First-principles data

HSE06 gives a near-interfacial O vacancy in the HfO2/GaAs(001) heterostructure (Ga-terminated substrate) (4.4 Å into the amorphous HfO2 from interface 2, the lower cation-terminated (001) face of GaAs against HfO2, at a site bonded to 3 Hf) (remark: one site in one model; one charge is only metastable; a lower structure may be missing; this method missed its lab check; includes rebonding) an optical (vertical) defect level for charge +1 → +2, referenced to the valence band edge of GaAs of 0.24 eV, a structural relaxation energy after vertical charging, q = +1 to q = +2 of 1.34 eV and a 1D configuration coordinate offset ΔQ, charge states +2/+1 of 7.4 amu^½ Å.

r²SCAN+rVV10 predicts that the band of the Ge-H stretch of GeH bonded to three Ge (5 modes per cell) at the reacting site before the step Ge-H* + Hf(NMe2)4 → Ge-Hf(NMe2)3* + HNMe2 on Ge(111):H with one H on every atop site (1.2 nm² cell) has an average bond length for the stretching mode of 1.545 Å and a Cartesian spring constant between the bonded atoms along the internuclear axis of 14.8 eV/Å².

HISS gives an ordinary Si–Si bond with 2 extra Cl atoms near the SiO2/Si(001) interface, with the SiO2 nitrided (1.2 Å into the Si from interface 1) (remark: one site in one model; includes a wider rearrangement of the stack; the defect moves or rebonds away from this site; not checked against measurements) an energy gained on binding 2 isolated chlorine atoms, Fermi level at the VBM of Si of 3.54 eV.

HSE06 gives N on O's site next to a vacancy of Al in θ-Al2O3 in C2/m (charge +1, spin 1/2, on the Al site with 4 O at a mean 1.77 Å and the O site with 3 Al at a mean 1.83 Å, about C1 symmetry, nucleus: Al with 6 O at 1.83 to 2.07 Å, 3.12 Å from the atom with the most spin) (remark: the isotropic part lacks core polarization) an aluminum-27 A-tensor principal value closest to zero of 13.4 MHz, a principal ²⁷Al hyperfine coupling of second-largest magnitude of 13.6 MHz and a ²⁷Al principal hyperfine constant Aii (largest in magnitude) of 20.8 MHz.

HSE06 predicts that interstitial In near the interface in model 2 of a-SiO2 on a-InGaZnO4 (3.7 Å into the amorphous SiO2 from interface 2, bonded to 4 O at charge +3, bonded to 1 O at charge +1) (remark: one site in one model; a metastable level; includes a wider rearrangement of the stack; not converged with the cell's size; this method missed its lab check; includes rebonding) has a vertical transition level relative to the a-InGaZnO4 valence band maximum, q = +1 → +2 of 0.12 eV, a structural relaxation energy after vertical charging, q = +1 to q = +2 of 1.92 eV and a 1D configuration coordinate offset ΔQ, charge states +2/+1 of 19.0 amu^½ Å.

r2SCAN gives a Ga atom (bonded to 5 O; 2.48 Å from the defect) at interstitial H (charge -1; as a hydroxyl; nearest metals Ga at 2.5 Å, In at 2.7 Å, In at 2.9 Å, In at 2.9 Å and In at 2.9 Å) in a-In–Ga–Zn–O with cation ratio In:Ga:Zn = 10:1:1 (remark: not checked against measurements; a learned potential made the glass; metals trap two of the electrons, and in HSE06 such forms are almost never as stable as charge +1; without the cell's charged background, about 0.2 eV higher per unit of positive charge; with the core hole its sign may differ) an initial-state Ga 1s binding energy relative to the average for gallium in the defect-free film of -0.39 eV and a Ga 1s binding energy shift without final-state effects, relative to the same atom in the absence of the defect of -0.01 eV.

HISS predicts that In_Ga-V_Ga in alpha-GaN (net spin 2 μB at charge +1 and 3 μB at charge 0) (remark: the same atoms are lower as another defect; may be a broken-symmetry spin state; the spin is unsure; this method missed its lab check) has a (0/+) thermodynamic transition level above the valence band edge of 1.23 eV and a (0/+) thermodynamic transition level below the conduction band edge of 2.83 eV.

DLPNO-CCSD(T)/CBS//B3LYP-D4 plus ωB97M-V/SMD solvation gives the reaction SiH(SiH3)2-SiH3 + OH⁻ (Si-Si cleavage, aqueous, Si cluster model) (no further explicit waters, etchant at 1 mol/L, associative path) (remark: this method missed its lab check; with so few waters the barrier may be far off) a free energy of activation ΔG_act (25 °C, max. rise from reactants or any prior minimum) of 35.1 kJ mol⁻¹ and a common logarithm of the transition-state theory (TST) rate per bond per second in 1 molar etchant at 25 °C of 6.7.

HSE06 on r²SCAN geometries predicts that an O atom (bonded to 2 Ga and 1 Zn; 2.93 Å from the defect) at an O vacancy holding two H (charge 0; as two H on metals; the missing O was bonded to 3 Ga; nearest metals Ga at 2.1 Å, Ga at 2.3 Å, Ga at 2.9 Å, Zn at 3.0 Å and Ga at 3.2 Å) in a-In–Ga–Zn–O with cation ratio In:Ga:Zn = 1:4:1 (remark: such values missed their lab check; a learned potential made the glass; includes a lasting rearrangement of the glass; the sign means little, as η is near 1) has a ¹⁷O quadrupolar coupling constant C_Q of 3.71 MHz.

r²SCAN with a full core hole gives an O atom (of a hydroxyl; neighbours In at 2.12 Å (which has 5 O), In at 2.14 Å (5 O); H at 0.981 Å; 0.98 Å from the defect) at interstitial H (charge +1; as a hydroxyl; nearest metals In at 2.6 Å, In at 2.7 Å, In at 2.7 Å, Zn at 2.9 Å and Ga at 3.0 Å) in a-In–Ga–Zn–O with cation ratio In:Ga:Zn = 3:1:2 (1 eV broadening, energy scale calibrated to ZnO's measured peak) (remark: such values missed their lab check; a learned potential made the glass; the structure isn't a minimum in HSE06) an O K-edge absorption onset at a cross section of 0.25 Mb of 533.11 eV, a centre of gravity of the oxygen K-edge X-ray absorption spectrum over 528–548 eV of 539.28 eV, a photon energy of the 1st of 2 absorption maxima at the oxygen K edge of 534.4 eV and an O K-edge XAS peak position (peak 2 of 2) of 538.4 eV.

PBEsol on r²SCAN+rVV10 geometries gives a wurtzite-type Al0.86B0.14N(0001) capacitor with N-terminated TiN(111) electrodes at zero bias (8 cation planes thick, ordered alloy with zigzag chains of the rarer cation, rock-salt TiN strained to fit the film, single domain) (remark: not checked against measurements; an electrode reconstructed; an interface reacted) an out-of-plane electric field E_film (negative if opposed to the polarization P) of -0.2 MV/cm.

r2SCAN predicts that a Zn atom (bonded to 4 O; 3.19 Å from the defect) at an O vacancy (charge 0; the missing O was bonded to 2 In and 2 Zn; nearest metals Zn at 1.5 Å, Zn at 1.6 Å, In at 2.3 Å, In at 2.6 Å and Zn at 2.9 Å) in amorphous In-Zn oxide (In:Zn = 1:2) (remark: such values missed their lab check; a learned potential made the glass) has a ⁶⁷Zn NQCC (C_Q) of 27.4 MHz and an asymmetry parameter η of the electric field gradient tensor of 0.17.